Crystal & Symmetry & Case & Method & Result \\
\hline
dhcp Al & P63/mmc & +2% biaxial strain in the (0001) plane & GGA-PBEsol & density of states within about 0.2 eV of the Fermi level 0.423 states/eV per atom; mean Fermi velocity 12.78 10⁵ m/s; energy relative to the unstrained cell 6.908 meV/atom; mean in-plane stress, positive in tension 2.757 GPa \\
C1 Li1 & Immm & -2.25% biaxial strain in the (100) plane, other dimensions held & GGA-PBEsol & hole mass (harmonic mean over directions) 1.730 m_e; energy relative to the unstrained cell 5.382 meV/atom; mean in-plane stress, positive in tension -3.538 GPa \\
CuPt-ordered In$_{2}$PAs & R3m & +1.5% biaxial strain in the (0001) plane & PW91 & energy relative to the unstrained cell 4.394 meV/atom; mean in-plane stress, positive in tension 1.607 GPa \\
Ca2 O6 V1 W1 & P2$_{1}$/c & - & r²SCAN & largest spin moment on one atom 2.370 μB \\
O5 Ta2 & Cmmm & +2.4% biaxial strain in the (010) plane, other dimensions held & GGA-PBEsol & hole mass (harmonic mean over directions) 2.355 m_e; energy relative to the unstrained cell 27.22 meV/atom; mean in-plane stress, positive in tension 12.79 GPa \\
Al1 B3 N4 & Pm & -1% uniaxial strain along [100] & LDA & computed smallest direct gap 3.464 eV \\
As1 Cu3 Se4 & I-42m & +2% biaxial strain in the (001) plane, other dimensions held & r²SCAN & mean distance to the nearest neighbour 2.424 Å; shortest distance from Cu to its first shell of neighbours 2.412 Å; longest distance from Cu to its first shell of neighbours 2.442 Å \\
Mo1 N2 Nb1 & P-3m1 & - & GGA-PBEsol & density of states within about 0.2 eV of the Fermi level 0.393 states/eV per atom; mean Fermi velocity 6.106 10⁵ m/s; shear modulus (Hill average) 224.0 GPa; Young's modulus (Hill average) 555.4 GPa; elastic constant C11 560.0 GPa; elastic constant C12 234.9 GPa \\